Computed values

Compound  Symmetry  Case  Functional  Remark  Result
MoW3S8  Pm  sheet, 1 layer thick  HSE06+D3(BJ)  -  ionisation energy 6.2 eV
VHf3N  Cmcm  -  DFT (PBEsol)  -  shear sound speed (polycrystalline) 2.327 km s⁻¹; Debye temperature ΘD from the average sound velocity 307.3 K
Sc5Bi4Se  -  (001) film, about 15 Å thick (on the ordered crystal's own axes), with In for the outermost Bi  HSE06 hybrid DFT  -  density of states within about 0.2 eV of the Fermi energy 0.394 states/eV per atom
anti-CdI2-type Ti2O  -  H replacing O, 1/9 substitution  DFT-LDA  -  density of states within about 0.4 eV of the Fermi energy 0.532 states/eV per atom
Ge2Si3C5  Imm2  sheet, 2 layers  HSE06 hybrid DFT  -  calculated bandgap 0.0 eV
Mg3BN3  P63/mmc  F replacing N (4-fold site), 1/18 substitution  M08-HX  -  calculated largest gap near EF 4.868 eV; calculated energy separation between the highest filled and lowest empty states 4.868 eV
In2F3  C2/m  (010) surface, 8.6 Å film  r2SCAN meta-GGA  -  CBM depth below vacuum 3.6 eV
Al3Zn4AgY2  P-4m2  neutral Zn vacancy defect (site 2 of 3), 30-atom supercell, elemental reference states  DFT-LDA  doubtful: it includes the strain energy of another functional's geometry  defect formation energy 1.3 eV
MgGa  P-6m2  (11-20) surface, 6.3 Å film  vdW-DF2  doubtful: it includes the strain energy of another functional's geometry  surface energy per unit area 0.5 J/m2
WBa2O5  Pnma  Ti replacing W, 1/4 substitution  M05-2X  -  calculated energy separation between the highest filled and lowest empty states 5.237 eV; net μ_spin per cell 2 Bohr magnetons; highest spin moment of any atom 0.640 Bohr magnetons
CuAl2-type FeGe2  -  Rh replacing Ge, 1/16 substitution  HSE12s  -  density of states within about 0.4 eV of the Fermi energy 0.296 states/eV per atom; spin polarization near EF -2.32 %; net μ_spin per cell 20.09 Bohr magnetons; highest spin moment of any atom 2.976 Bohr magnetons
Sn6Au2Pd  C2/m  -  r2SCAN meta-GGA  -  formation energy from the elements -0.1 eV/atom
rock-salt PbSe  Fm-3m  Pt substituting for Pb, 1 in 16  optB88-vdW  doubtful  net μ_spin per cell 0.342 Bohr magnetons; highest spin moment of any atom 0.093 Bohr magnetons
AlNi3Ca2Si4  P-4m2  Tl replacing Al, 1/4 substitution  HSE06 hybrid DFT  doubtful: it includes the strain energy of another functional's geometry  energy of substitution 1.8 eV
WNbO5  P4/nmm  -  CHGNet 0.3.0 (machine-learned potential)  -  mean atomic volume 15 Å³/atom
Co3Ru3WTi  P-4m2  neutral antisite Co on the Ru sublattice (next to 6 Co, 2 Ru, 2 Ti and 2 W), 32-atom supercell, elemental reference states  HSE06 hybrid DFT  doubtful: it includes the strain energy of another functional's geometry  defect formation energy 0.8 eV